| crystal | space group | system | theory | remark | result | experimental value |
|---|---|---|---|---|---|---|
| bare Co(0001) surface | - | pentakis(dimethylamido)tantalum adsorbed, supercell area 0.84 nm², p_gas = 10 Pa | transition-state theory on r²SCAN+rVV10 | crowded by its periodic images | log10 of the equilibrium fractional coverage by the intact molecule, ignoring reactions (250 °C) -1.2 | - |
| (10-10) Pd2Si surface | P-62m | outer planes as cut: Pd/Pd/Si/Pd at depths of 0.0/1.2/1.5/1.9 Å | RPBE//rev-vdW-DF2 | not checked against measurements | work function 4.34 eV | Pd2Si (P-62m): work function = 5.1 eV |
| CH2CCH2* → CH2C* + CH2* on Ni-terminated δ-Ni2Si(100) (b < a < c) | - | - | r²SCAN+rVV10//rev-vdW-DF2 | not checked against measurements | reaction energy (each species adsorbed separately) 0.27 eV | - |
| gas-phase dissociative ionization e⁻ + Fe(C4H6)(CO) → Fe(CO) + 1,3-C4H6⁺ + 2 e⁻ | - | ligand: butadiene | B2GP-PLYP-D3(BJ)//ωB97X-D3(BJ) | not checked against measurements; a ground state's spin is unsure | thermochemical threshold energy at 0 K 11.08 eV | - |
| aqueous cleavage of the Si-O bond of Si(OH)2-O in the ring Si(OH)2O(Si(OH)2O) (a cluster model of strained SiO2) by HF2⁻ | - | associative pathway, 3 additional explicit waters, etchant concentration 1 mol/L | PBE0-D3(BJ)/SMD//B3LYP-D4 | this method missed its lab check | Gibbs energy barrier at 25 °C (largest rise from the reactants or any minimum reached first) 26.6 kJ/mol; log10 of the Eyring rate per bond in s⁻¹ (25 °C, 1 mol/L of etchant) 8.1 | - |
| Σ29 (423)[11-2] symmetric tilt grain boundary in fluorite CoSi2 | - | - | r2SCAN | - | shortest Co-Co distance 2.51 Å; shortest Co-Si distance 2.15 Å; shortest Si-Si distance 2.23 Å | - |
| regular Al-O bond near the interface of Al2O3 on Al0.25Ga0.75N(0001) | - | 1.6 Å into the amorphous Al2O3 from interface 1, the Ga face, (0001), of Al0.25Ga0.75N against Al2O3, total charge 0, reaction: among the atoms of Al-O + HF, a step that breaks O-Al, Al-F, O-H and Al-F and forms O-H, O-Al, Al-F and Al-F | RPBE | one path at one site in one model; a more direct path may be much lower; not checked against measurements | energy of the transition state relative to the neutral site alone and HF in the gas 2.34 eV | - |
| MoOI3 adsorbed on Si-terminated tetragonal MoSi2(112) | - | - | optB88-vdW//rev-vdW-DF2 | the same calculation in rev-vdW-DF2 missed its lab check; some starts fell apart, so it may be short-lived | adsorption energy (negative if bound) -3.95 eV; formation energy (against Mo(s), HI(g), H2O(g) and H2(g)) -5.02 eV | - |
| single hafnium adatom on suspended monolayer GaS without defects | - | - | r²SCAN+rVV10 | this method missed its lab check; may not be converged; the highest hop lies on one face, not in the crossing | energy relative to the free atom (at the transition state for passing through) -1.09 eV; energy relative to bulk Hf (at the transition state for passing through) 5.60 eV | - |
| aqueous [Hf(C3H2O4)2(H2O)3] | - | pentagonal bipyramidal, singlet, ligand bound by 4 carboxyl O; ligand, in any protonation state: malonate | ωB97M-V/SMD//B3LYP-D4 with 12 explicit outer waters | - | total intrinsic atomic orbital charge on the outer waters 0.24 e | - |
| low-cristobalite SiO2(101) carrying 4.9 single silanol (≡Si–OH) sites per nm² | - | etch step (*O)3Si(NH2) + H2O(g) → (*O)3Si(OH) + NH3(g) (H2O replacing NH2), cell area 1.63 nm² | HSE06-D3(BJ)//r²SCAN+rVV10 with a ωB97M-V cluster correction | r2SCAN+rVV10 missed its lab check on barriers | activation barrier (from the adsorbed state) 1.56 eV; transition-state energy (relative to the separated reactants) 0.87 eV; reverse barrier (from the adsorbed products) 1.43 eV | - |
| Fe at the coincidence interface of Cu(111) with β-Si3N4(0001) | - | one solute atom per 0.50 nm², matched at 9:1 surface cells, rotated by 0°, Si3N4 strained by -0.3% and -0.3% | PBEsol | not checked against measurements; an idealized interface, with no sites tried inside the Si3N4 | segregation energy from a substitutional site in bulk Cu (negative if bound) (most stable site) -0.44 eV | - |
| amorphous In-Zn oxide (In:Zn = 1:1) | - | In atom (with a share of the trapped electrons; neighbours O at 2.13, 2.18, 2.18 and 2.45 Å; nearest metal In at 2.80 Å; 5.24 Å from the defect) at interstitial H (charge -1; as a hydroxyl; nearest metals In at 2.6 Å, In at 2.6 Å, Zn at 2.7 Å, In at 2.7 Å and Zn at 2.7 Å) | LAK on r²SCAN geometries | such values missed their lab check, which had only other elements; a learned potential made the glass; the structure isn't a minimum in HSE06; it may ionize in a larger cell; metals trap two of the electrons, and in HSE06 such forms are almost never as stable as charge +1; includes a lasting rearrangement of the glass | quadrupole coupling C_Q of ¹¹⁵In -260 MHz; field-gradient asymmetry η 0.32 | - |
| short-circuited CoAl(110)/wurtzite GaN(0001)/CoAl(110) capacitor | - | ferroelectric: 8 cation layers, single domain, electrodes: CsCl-type CoAl strained to the ferroelectric, interfaces: abrupt | PBEsol on r²SCAN+rVV10 geometries | the same calculation in HSE06 missed its lab check; sensitive to spin; in GaN, electron barriers came out too high and hole barriers too low | electron barrier (interface that the polarization points away from) 0.38 eV; electron barrier (interface that the polarization points toward) 1.13 eV; hole barrier (interface that the polarization points away from) 1.52 eV; hole barrier (interface that the polarization points toward) 0.76 eV | - |
| cubic MgO (110) slab model (rock salt, Fm-3m, 7 cation layers, no substrate) | - | adsorbate-free | HSE06 on r²SCAN+rVV10 geometries | not checked against measurements; the k-mesh can miss a band edge | electron affinity (from the bulk band edge, mean of both faces) -0.18 eV | - |
| face-centered cubic Ir | - | V_Ir-mediated Ti_Ir diffusion, path: the lowest for long-range travel | PBEsol | a rival form or path lies close; this method missed its lab check | migration barrier at a hydrostatic volume change of -1.5% 2.867 eV; migration barrier at a hydrostatic volume change of +1.5% 2.631 eV; migration barrier at -2% biaxial strain in the (111) plane in the most favourable orientation 2.860 eV; migration barrier at +2% biaxial strain in the (111) plane in the most favourable orientation 2.439 eV; migration barrier at -1% strain under uniaxial stress along [100] in the most favourable orientation 2.679 eV; migration barrier at +1% strain under uniaxial stress along [100] in the most favourable orientation 2.570 eV | - |
| TaN(001)/a-Al2O3/TaN(001) (+4.8 O/nm²) | - | O atom (bonded to 3 Al at 1.76 to 1.80 Å; bonded to the added Al; 2.0 Å into the amorphous Al2O3 from the electrode's outer plane) at Al on Ta's site (0.3 Å outside the electrode's outer plane) in a stack | PBEsol ΔSCF on r²SCAN geometries | atoms' shifts narrowly missed their lab check; one small model of the interface; the stack has a lower, rebuilt form; the oxide's binding energies are probably too high | core-level O 1s binding energy (from the Fermi level, calibrated to one measured line) 532.44 eV | - |
| Al-terminated θ-CuAl2(110) / one sheet of graphene / Al-terminated θ-CuAl2(110) junction | - | ordered from the bottom up, 1:4:1 surface-cell coincidence, maximum strain 1.3%, close-packed rows of each crystal rotated from the preceding one's by 28° then 28°, zigzag rows for the 2D layer | LAK + Landauer transport | the same calculation in r2SCAN missed its lab check on sharp joins of pure metals; an idealized interface; may not be converged | specific resistance 33.4 fΩ m²; mean electron reflection probability 96.7 %; Landauer conductance per area 0.02892 ×10¹⁵ S/m² | - |
| bare α-Al2O3(0001) | - | C atom (bonded to 3 H and N; one of 4 alike) of intact adsorbed W(NtBu)2(NMe2)2, coverage 0.73 per nm² | r²SCAN ΔSCF on r²SCAN+rVV10 geometries | its lab check passed, but had no case like this | core-level C 1s binding energy (from the vacuum level of the adsorbate-free surface, calibrated to one measured line) 290.84 eV | - |
| Pca2_1 HfO2 (011) slab in vacuum (4 cation layers) | - | bare slab, polar direction along c | PBEsol on r²SCAN+rVV10 geometries | not checked against measurements; includes the effect of the field from its faces' net charge; it may have no barrier to the lower form; only metastable | excess energy per surface area (mean of both faces, relative to the crystal) 1.747 J/m²; energy relative to the bulk monoclinic (P21/c) phase 1072.3 meV per cation | - |
| interstitial O in a non-crystalline In-Ga-Zn mixed oxide (In:Ga:Zn = 2:1:1 by moles of metal) | - | at a site where it rests at charge 0 as a peroxide ion, with O bonded to In at 2.19 Å, In at 2.19 Å, and O bonded to Zn at 1.94 Å, Zn at 2.04 Å, Fermi level at the conduction band minimum, against ½O2 | DD-PBE0 | a learned potential made the glass; not checked against measurements, and a related check on crystals missed; one site in one model | formation energy (charge 0) 0.82 eV; formation energy (charge -2) -1.74 eV | - |
| wurtzite AlN | P63mc | B on N's site, charge +4, B relaxed off the site, like an interstitial beside a vacancy, no free-carrier scattering, averaged over directions | r²SCAN + T-matrix and Boltzmann transport | this method missed its lab check on dopants that give free carriers; the defect's scattering is probably a little low | lattice thermal conductivity at 300 K (1e17 defects/cm³) 343 W/(m K); lattice thermal conductivity at 300 K (1e18 defects/cm³) 329 W/(m K); lattice thermal conductivity at 300 K (1e19 defects/cm³) 250 W/(m K); lattice thermal conductivity at 300 K (1e20 defects/cm³) 111 W/(m K); lattice thermal conductivity at 300 K (1e21 defects/cm³) 36.1 W/(m K) | - |
| Ta4N5 | I4/m | aluminum atom occupying a nitrogen lattice site, lowest-energy inequivalent site | RPBE on r²SCAN geometries | not checked against measurements | solution energy (against bulk Al and N2) 2.61 eV | - |
| amorphous In-Ga-Zn oxide (In:Ga:Zn = 3:1:2) | - | O atom (neighbours Zn at 1.94 Å (which has 4 O), In at 2.16 Å (7 O), In at 2.20 Å (6 O), In at 2.20 Å (7 O); 3.12 Å from the defect) at an O vacancy holding one H (charge +1; as H on metal; the missing O was bonded to 2 In, 1 Ga and 1 Zn; nearest metals Zn at 1.8 Å, In at 2.0 Å, In at 2.1 Å, Ga at 2.8 Å and Ga at 3.5 Å) | LAK on r²SCAN geometries | such values missed their lab check; a learned potential made the glass | quadrupole coupling C_Q of ¹⁷O 1.16 MHz; field-gradient asymmetry η 0.54 | - |